Simulation summary

r²SCAN predicts that Zn3IrTi (space group #11) has a mean Bader basin volume (Ti) of 10.3 Å³, a mean Bader basin volume (Ir) of 21.7 Å³ and a mean Bader basin volume (Zn) of 14.3 Å³. r²SCAN predicts that TaSr3LiO6 (space group #167) has a mean Bader basin volume (Li) of 3.5 Å³, a mean Bader basin volume (Sr) of 16.6 Å³, a mean Bader basin volume (Ta) of 8.8 Å³ and a mean Bader basin volume (O) of 15.5 Å³. r2SCAN+rVV10 predicts that C10H12BrNO2 (space group #4) has a mean Bader basin volume (C) of 9.2 Å³, a mean Bader basin volume (H) of 6.0 Å³, a mean Bader basin volume (O) of 16.2 Å³, a mean Bader basin volume (N) of 13.9 Å³ and a mean Bader basin volume (Br) of 35.5 Å³. r²SCAN gives Ga6CrLa2 (space group #225) a mean Bader basin volume (La) of 22.5 Å³, a mean Bader basin volume (Cr) of 14.8 Å³ and a mean Bader basin volume (Ga) of 21.1 Å³. r²SCAN predicts that RuBi2Ba3O9 (space group #165) has a mean Bader basin volume (Ba) of 23.3 Å³, a mean Bader basin volume (Bi) of 15.2 Å³, a mean Bader basin volume (Ru) of 10.0 Å³ and a mean Bader basin volume (O) of 13.9 Å³. r²SCAN gives AlPtCa2O6 (space group #14) a mean Bader basin volume (Ca) of 10.9 Å³, a mean Bader basin volume (Pt) of 11.5 Å³, a mean Bader basin volume (Al) of 3.2 Å³ and a mean Bader basin volume (O) of 11.9 Å³. r²SCAN predicts that Ga4RhNi2La (space group #166) has a mean Bader basin volume (La) of 23.9 Å³, a mean Bader basin volume (Ni) of 14.6 Å³, a mean Bader basin volume (Rh) of 16.3 Å³ and a mean Bader basin volume (Ga) of 15.9 Å³. r²SCAN predicts that ordered Cs0.75Na0.25Pb (space group #63) has a mean Bader basin volume (Cs) of 45.6 Å³, a mean Bader basin volume (Na) of 12.1 Å³ and a mean Bader basin volume (Pb) of 53.4 Å³. r2SCAN+rVV10 predicts that C7H3AsF8N4S3 (space group #2) has a mean Bader basin volume (C) of 9.7 Å³, a mean Bader basin volume (H) of 6.2 Å³, a mean Bader basin volume (As) of 5.0 Å³, a mean Bader basin volume (N) of 15.6 Å³, a mean Bader basin volume (S) of 17.2 Å³ and a mean Bader basin volume (F) of 14.8 Å³. r2SCAN+rVV10 gives Te3Se (space group #12) a mean Bader basin volume (Te) of 30.6 Å³ and a mean Bader basin volume (Se) of 26.6 Å³. r²SCAN predicts that InSc7S5 (space group #63) has a mean Bader basin volume (Sc) of 12.4 Å³, a mean Bader basin volume (In) of 39.0 Å³ and a mean Bader basin volume (S) of 24.8 Å³. r²SCAN gives Fe2CoSi (space group Immm) a mean Bader basin volume (Fe) of 10.5 Å³, a mean Bader basin volume (Co) of 11.3 Å³ and a mean Bader basin volume (Si) of 12.2 Å³. r2SCAN+U gives OsPaCo2O8 (space group #65) a mean Bader basin volume (Co) of 9.1 Å³, a mean Bader basin volume (Pa) of 15.7 Å³, a mean Bader basin volume (Os) of 9.6 Å³ and a mean Bader basin volume (O) of 12.2 Å³. r2SCAN+rVV10 gives Ba2LaAlSe5 (space group Cmc21) a mean Bader basin volume (Ba) of 27.1 Å³, a mean Bader basin volume (La) of 22.0 Å³, a mean Bader basin volume (Al) of 6.8 Å³ and a mean Bader basin volume (Se) of 38.0 Å³. r2SCAN+rVV10 predicts that Pb2P2Se6 (space group P21/c) has a mean Bader basin volume (Pb) of 24.9 Å³, a mean Bader basin volume (P) of 14.7 Å³ and a mean Bader basin volume (Se) of 30.2 Å³. r²SCAN gives sodium calcium pyrophosphate (Na2CaP2O7) (space group #2) a mean Bader basin volume (Na) of 8.9 Å³, a mean Bader basin volume (Ca) of 12.1 Å³, a mean Bader basin volume (P) of 2.8 Å³ and a mean Bader basin volume (O) of 17.2 Å³. r²SCAN gives RbC6O2Br4 (space group P212121) a mean Bader basin volume (Rb) of 28.1 Å³, a mean Bader basin volume (C) of 9.2 Å³, a mean Bader basin volume (O) of 17.6 Å³ and a mean Bader basin volume (Br) of 36.1 Å³. r²SCAN predicts that Zn16CuZr2 (space group #160) has a mean Bader basin volume (Zr) of 16.6 Å³, a mean Bader basin volume (Cu) of 14.2 Å³ and a mean Bader basin volume (Zn) of 14.3 Å³. r²SCAN predicts that Hf2PtAg3 (space group P4mm) has a mean Bader basin volume (Hf) of 13.9 Å³, a mean Bader basin volume (Pt) of 22.3 Å³ and a mean Bader basin volume (Ag) of 19.4 Å³. r2SCAN+rVV10 predicts that NiSiSe3 (space group C2/m) has a mean Bader basin volume (Ni) of 14.1 Å³, a mean Bader basin volume (Si) of 8.6 Å³ and a mean Bader basin volume (Se) of 30.3 Å³. r²SCAN predicts that Fe2Sr2Ge2N (space group #12) has a mean Bader basin volume (Sr) of 18.6 Å³, a mean Bader basin volume (Fe) of 14.4 Å³, a mean Bader basin volume (Ge) of 27.9 Å³ and a mean Bader basin volume (N) of 15.2 Å³. r2SCAN+rVV10 predicts that K2B2S5 (space group Pnma) has a mean Bader basin volume (K) of 21.7 Å³, a mean Bader basin volume (B) of 4.5 Å³ and a mean Bader basin volume (S) of 33.5 Å³. r²SCAN gives ZrZnAl4 (space group Cmmm) a mean Bader basin volume (Zr) of 16.1 Å³, a mean Bader basin volume (Zn) of 17.2 Å³ and a mean Bader basin volume (Al) of 16.7 Å³. r²SCAN predicts that Ga4Y3 (space group #63) has a mean Bader basin volume (Y) of 17.6 Å³ and a mean Bader basin volume (Ga) of 25.7 Å³.